Calculated properties

Formula; Space group; Case; Theory; Calculated energy gap [eV]; experiment
cubic MnFe₇; Im3̄m; -; DFT (r2SCAN); 0.00; -
trigonal Ag₂BaS₂; P3̄m1; -; hybrid DFT (HSE06); 1.96; -
tetragonal CoMoZrHf; P4mm; on the lattice of HfZrMoRh; DFT-PBEsol; 0.00; -
Ga2Se3; I41md; -; WC; 1.70; Ga2Se3 (phase not stated): band gap = 1.98 eV
Ga2Al2As3P; Cmm2; -; DFT (LDA); 1.15; -
B3As2Sb; I-4m2; +2% biaxial strain in the (001) plane; DD-RSH-CAM; 1.18; -
orthorhombic LiScBaSSe₂; Cmcm; -; HISS; 2.47; -
orthorhombic Cd₃Mg₂S₄Se; Imm2; on the lattice of Mg2Zn3S4Se; DD-r2SCANH; 3.83; -
rhombohedral ordered Ba₀.₂₅Ca₀.₇₅Ge₂; R32; on the lattice of BaCa3Si8; TASK; 0.16; -
antifluorite Na2S; Fm-3m; -; hybrid DFT (HSE06); 3.57; -
monoclinic Fe₂PbI₆; C2/m; -; B3LYP; 2.35; -
orthorhombic Ag₂CsF₃; Immm; -; hybrid DFT (HSE06); 2.41; -
cubic ZnCuNiZr; F4̄3m; -; HISS; 0.00; -
rhombohedral Au₂K₆Se₃S; R3; -; DFT-PBEsol; 2.21; -
tetragonal ZnCu₂GeTe₄; I4̄2m; -; HSEsol; 0.45; -
tetragonal CuTiGe; P4/nmm; on the lattice of ZrCuGe; hybrid DFT (HSE06); 0.00; -
orthorhombic HfO₂; Pca2₁; -4.5% uniaxial strain along [001], other dimensions held; evGW0@r2SCAN; 6.47; unstrained HfO2 (phase not stated): band gap = 5.65 eV (300 K)
tetragonal GaCu₂BS₄; I4̄; +4.5% uniaxial strain along [100]; DFT-PBEsol; 1.69; -
rhombohedral Hf₃S; R3̄c; -; r2SCAN+rVV10; 0.00; -
scheelite-type LuVO4; I41/a; -2.4% biaxial strain in the (110) plane; hybrid DFT (HSE06); 4.03; unstrained LuVO4 (I41/amd): band gap = 3.8 eV (single crystal)
CaPbWO6; P312; -; hybrid DFT (HSE06); 2.94; -
tetragonal Tl₄SbPBi₂; I4̄; on the lattice of In4SbPBi2; hybrid DFT (HSE06); 0.00; -
KRhSe2; R3m; -1.5% biaxial strain in the (0001) plane; SCAN; 1.17; -
rhombohedral ordered Mg₀.₇₅Cd₀.₂₅Se; R3̄m; -; DFT (r2SCAN); 1.60; -